According to HSE06 (partly with r2SCAN force constants) + T-matrix and Boltzmann transport, Sb on C's site in C [Fd-3m] (charge +1, no free-carrier scattering, 1e20 defects/cm³) (remark: the same calculation in r2SCAN missed its lab check on dopants that give free carriers; from a small supercell, whose images affect the defect strongly) has a lattice thermal conductivity κ_L at 300 K in the mass-only approximation for defect scattering of 563 W/(m K) and a κ_L (300 K, defect IFC perturbation only) of 1040 W/(m K).

According to r2SCAN + T-matrix and Boltzmann transport, Sn replacing In in zinc blende indium monophosphide [F-43m, No. 216] (charge +1, no free-carrier scattering, 1e20 defects/cm³) (remark: this method missed its lab check on dopants that give free carriers; the defect's scattering is probably a little low) has a κ_lat at 300 K with boundary scattering (L = 20 nm) of 4.66 W/(m K), a κ_lat at 300 K with boundary scattering (L = 100 nm) of 12.4 W/(m K) and a κ_lat at 300 K with boundary scattering (L = 1000 nm) of 30.6 W/(m K).

At the HSE06 (partly with r2SCAN force constants) + T-matrix and Boltzmann transport level, Fe replacing C in zinc blende carborundum (neutral, Fe relaxed off the site, like an interstitial beside a vacancy, 1e20 defects/cm³) (remark: the same calculation in r2SCAN missed its lab check; may not be converged in the phonon mesh; from a small supercell, whose images affect the defect strongly) shows a κ_lat at 300 K with boundary scattering (L = 20 nm) of 27.3 W/(m K), a κ_lat at 300 K with boundary scattering (L = 100 nm) of 53.5 W/(m K) and a κ_lat at 300 K with boundary scattering (L = 1000 nm) of 82.2 W/(m K).

At the HSE06 (partly with r2SCAN force constants) + T-matrix and Boltzmann transport level, an interstitial Al atom in β-trisilicon tetranitride (charge +3, no free-carrier scattering, 1e20 defects/cm³, averaged over directions) (remark: the same calculation in r2SCAN missed its lab check on dopants that give free carriers; the defect's scattering is probably a little low; this method makes the pure crystal's conductivity far too high) shows a phonon thermal conductivity at 300 K including only the defect's force-constant perturbation and not its mass of 128 W/(m K).